DFT results

rev-vdW-DF2//r2SCAN+rVV10 predicts that the reaction OH(surface) + HCl(g) → Cl(surface) + H2O(g) on Cl-exchanged OH,H-co-terminated Si(100)-(2×1) (one OH and one H per dimer, every OH on the same side of the row) with 0.8 OH per nm² converted to Cl (1.18 nm² cell) (remark: r2SCAN+rVV10 missed its lab check on metals) has a mean reaction energy (from zero up to this coverage) of -0.21 eV.
RPBE//r2SCAN+rVV10 predicts that the reaction H2O(g) → O(surface) + H2(g) on RuAl(110) + 4.0 O/nm² (adsorbed on the bare surface) (1.00 nm² cell) (remark: r2SCAN+rVV10 missed its lab check; r2SCAN+rVV10's magnetism here may be an artefact; this coverage is unstable against its neighbours, or a lower structure was missed) has a mean reaction energy (from zero up to this coverage) of -0.25 eV.
r2SCAN+rVV10 gives the reaction 1/2 O2(g) → O(surface) on O adsorbed on clean diamond C(100)-2×1 with unbuckled dimers, 4.0 atoms/nm² (1.01 nm² cell) (remark: this method missed its lab check on metals; a rebuilt layer, which a real surface needn't reach; its electronic state is in doubt; r2SCAN+rVV10's magnetism here may be an artefact) a mean reaction energy (from zero up to this coverage) of -2.91 eV and a mean reaction energy (from 1.0 per nm² up to this coverage) of -3.13 eV.
RPBE//r2SCAN+rVV10 gives the reaction HBr(g) → HBr(surface, split or whole) on initially bare monoclinic ZrO2 (-111) surface at a HBr coverage of 10.5 nm⁻² (1.33 nm² cell) (remark: not checked against measurements; a rebuilt layer, which a real surface needn't reach) a mean reaction energy (from zero up to this coverage) of -0.42 eV and a mean reaction energy (from 6.8 per nm² up to this coverage) of -0.21 eV.
HSE06//r2SCAN+rVV10 predicts that the reaction O(surface) + Cl2(g) → 2 Cl(surface) + 1/2 O2(g) on initially pristine wurtzite-phase ZnO (10-10) after 1 O → 2 Cl exchange at 4.5 O per nm² (1.34 nm² cell) (remark: not checked against measurements; a rebuilt layer, which a real surface needn't reach) has a mean reaction energy (from zero up to this coverage) of -1.52 eV.
HSE06//r2SCAN+rVV10 predicts that the reaction HBr(g) → HBr(surface, split or whole) on initially bare MgO(100) surface at HBr coverage of 0.7 nm⁻² (1.41 nm² cell) (remark: not checked against measurements) has a mean reaction energy (from zero up to this coverage) of -1.32 eV.
rev-vdW-DF2//r2SCAN+rVV10 predicts that the reaction HF(g) → F(surface) + 1/2 H2(g) on initially bare NiSi(010), in the setting Pnma, whose b is the shortest axis, after adsorbing 10.6 F per nm² (1.13 nm² cell) (remark: not checked against measurements; a rebuilt layer, which a real surface needn't reach; the starting surface has a lower form) has a mean reaction energy (from zero up to this coverage) of -1.27 eV.
RPBE//r2SCAN+rVV10 gives the reaction HCl(g) → Cl(surface) + 1/2 H2(g) on aluminum (111) surface, bare before adsorption, with 3.6 × 10¹⁴ Cl atoms/cm² adsorbed (0.83 nm² cell) (remark: r2SCAN+rVV10 missed its lab check; a rebuilt layer, which a real surface needn't reach) a mean reaction energy (from zero up to this coverage) of -0.89 eV.